the aqueous cleavage of the Si-N bond of Si(OH)3-NH2 (a cluster model of silicon nitride) by HCl, 3 further explicit waters, etchant at 1 mol/L, its parts already together, an alternative to the lowest path found, direct path with no adduct
functional: PBE0-D3(BJ)/SMD//B3LYP-D4
remark: this method missed its lab check; ωB97M-V's Si-N barriers are far below those from measured etch rates
maximum Gibbs energy rise from the reactants or any minimum to a later transition state at 25 °C: 62.2 kJ/mol

the aqueous cleavage of the Si-N bond of Si(OSi(OH)3)(OH)2-NHSiH3 (a cluster model of nitride with silica on it) by OH⁻, 3 further explicit waters, etchant at 1 mol/L, associative path
functional: ωB97M-V/C-PCM//B3LYP-D4
remark: this method missed its lab check; ωB97M-V's Si-N barriers are far below those from measured etch rates
maximum Gibbs energy rise from the reactants or any minimum to a later transition state at 25 °C: 55.1 kJ/mol
decadic logarithm of the Eyring–Polanyi rate per bond in s⁻¹ at 25 °C with etchant at 1 mol dm⁻³: 3.1

the aqueous oxidation of the Ge-Sn bond of GeH3-SnH3 (a cluster model of GeSn) by H2O2, 3 further explicit waters, etchant at 1 mol/L, one-step oxidation
functional: ωB97M-V/SMD//B3LYP-D4
remark: this method missed its lab check
maximum Gibbs energy rise from the reactants or any minimum to a later transition state at 25 °C: 157.9 kJ/mol
decadic logarithm of the Eyring–Polanyi rate per bond in s⁻¹ at 25 °C with etchant at 1 mol dm⁻³: -14.9
log k_2 (Eyring, per bond, k_2 in M⁻¹ s⁻¹, 25 °C, infinite dilution): -14.9

Si–F cleavage through HF-assisted water attack on SiH3-F in aqueous solution, 3 additional explicit water molecules, 1 M etchant, associative pathway, not the lowest path found
functional: ωB97M-V/SMD//B3LYP-D4
remark: this method missed its lab check
maximum Gibbs energy rise from the reactants or any minimum to a later transition state at 25 °C: 67.6 kJ/mol

the aqueous oxidation of the Si-Sn bond of SiH2(OH)-SnH3 (a cluster model of SiGeSn) by H2O2, 3 further explicit waters, etchant at 1 mol/L, multistep oxidation
functional: LC-ωPBE-D3(BJ)/SMD//B3LYP-D4
remark: this method missed its lab check; a lower path may exist
maximum Gibbs energy rise from the reactants or any minimum to a later transition state at 25 °C: 110.3 kJ/mol
decadic logarithm of the Eyring–Polanyi rate per bond in s⁻¹ at 25 °C with etchant at 1 mol dm⁻³: -6.5

the aqueous cleavage of the Si-Si bond of SiH(OSiH3)(SiH3)-SiH3 (a cluster model of silicon's native oxide) by water, 3 further explicit waters, in pure water, an alternative to the lowest path found, associative path
functional: ωB97M-V/C-PCM//B3LYP-D4
remark: this method missed its lab check
maximum Gibbs energy rise from the reactants or any minimum to a later transition state at 25 °C: 118.4 kJ/mol

breaking of the silicon-silicon bond in Si(SiH3)F2-SiH3 (a molecular model of silicon) by liquid water, +3 explicit H2O, pure H2O, associative
functional: ωB97M-V/C-PCM//B3LYP-D4
remark: this method missed its lab check
maximum Gibbs energy rise from the reactants or any minimum to a later transition state at 25 °C: 94.1 kJ/mol
log10(k_Eyring/s⁻¹) per bond at 25 °C in pure water: -3.7

aqueous-phase Ge–Si bond scission by OH⁻ in the Ge(OSiH3)3-SiH3 model cluster for SiGe under native oxide, associative pathway, 3 additional explicit waters, etchant concentration 1 mol/L
functional: ωB97M-V/SMD//B3LYP-D4
remark: this method missed its lab check; ωB97M-V's barriers for Ge and SiGe are far above those from measured etch rates
maximum Gibbs energy rise from the reactants or any minimum to a later transition state at 25 °C: 106.7 kJ/mol
decadic logarithm of the Eyring–Polanyi rate per bond in s⁻¹ at 25 °C with etchant at 1 mol dm⁻³: -5.9
log k_2 (Eyring, per bond, k_2 in M⁻¹ s⁻¹, 25 °C, infinite dilution): -3.4

aqueous-phase Si–H bond breaking induced by HF2⁻ in the Si(GeH3)3–H cluster representing SiGe, associative pathway, 3 additional explicit waters, etchant concentration 1 mol/L
functional: LC-ωPBE-D3(BJ)/SMD//B3LYP-D4
remark: this method missed its lab check
maximum Gibbs energy rise from the reactants or any minimum to a later transition state at 25 °C: 97.1 kJ/mol
decadic logarithm of the Eyring–Polanyi rate per bond in s⁻¹ at 25 °C with etchant at 1 mol dm⁻³: -4.2